DFT results

compound  symmetry  case  method  result
tetragonal MoTi2Ge2  P4/mbm  -  r2SCAN  density of states within about 0.2 eV of the Fermi level 0.359 states/eV per atom
SrAg2Si2  I4/mmm  +1% biaxial strain in the (001) plane  r²SCAN+D3(BJ)  density of states within about 0.2 eV of the Fermi level 0.299 states/eV per atom
Zr3CrSe6  R-3  -  revTPSS  density of states within about 0.2 eV of the Fermi level 0.451 states/eV per atom; spin polarisation near the Fermi level 2.15 %; largest spin moment on one atom 3.535 μB
rhombohedral AlSb (aluminium antimonide)  R-3m  at 6 GPa  WC  density of states within about 0.2 eV of the Fermi level 0.500 states/eV per atom; mean Fermi velocity 14.19 10⁵ m/s
monoclinic CuAg9  C2/m  at 4 GPa  r2SCAN  density of states within about 0.2 eV of the Fermi level 0.236 states/eV per atom
tetragonal Co2TiP2  I4/mmm  lattice parameters set to ZrCo2P2 values  optPBE-vdW  density of states within about 0.2 eV of the Fermi level 0.647 states/eV per atom; spin polarisation near the Fermi level 10.84 %; largest spin moment on one atom 0.502 μB; magnetocrystalline anisotropy (positive for an easy axis) 0.018 meV/atom; magnetocrystalline anisotropy per volume (positive for an easy axis) 0.224 MJ/m³; orbital moment of the most magnetic element 0.019 μB
orthorhombic Nb4N3  Cmmm  -  HSE06  density of states within about 0.2 eV of the Fermi level 0.331 states/eV per atom
L12 TaCo3  Pm-3m  +3% uniaxial strain along [111]  HSE06  density of states within about 0.2 eV of the Fermi level 0.355 states/eV per atom; mean Fermi velocity 5.198 10⁵ m/s
Lu3O  P63/mcm  on the lattice of Sc3O  HSE12s+SOC  density of states within about 0.2 eV of the Fermi level 0.695 states/eV per atom
TiMoTaC3  P3m1  -  rSCAN  density of states within about 0.2 eV of the Fermi level 0.390 states/eV per atom
triclinic Ti3Zr3N  P1  at 1.5 GPa  PBEsol  density of states within about 0.2 eV of the Fermi level 1.092 states/eV per atom
orthorhombic Pt3Ir4  Imm2  -  BEEF-vdW  density of states within about 0.2 eV of the Fermi level 1.304 states/eV per atom
Ir3Al  I4/mcm  at 10 GPa  r2SCAN  density of states within about 0.2 eV of the Fermi level 0.655 states/eV per atom
Cu2SnTe3  Imm2  at 2 GPa  v2-sregTM  density of states within about 0.2 eV of the Fermi level 0.089 states/eV per atom
TiIr  P4/mmm  -0.8% uniaxial strain along [001]  HSE12s+SOC  density of states within about 0.2 eV of the Fermi level 0.605 states/eV per atom; mean Fermi velocity 5.399 10⁵ m/s; uniaxial stress, positive in tension -2.550 GPa
δ-WN  P-6m2  -  PBEsol  density of states within about 0.2 eV of the Fermi level 0.507 states/eV per atom; mean Fermi velocity 7.192 10⁵ m/s; energy relative to the P63mc structure 109.9 meV/atom